[r2SCAN+rVV10] Sr6Sb2PS (space group P21/c): total magnetic moment per atom = 0.10 μB/atom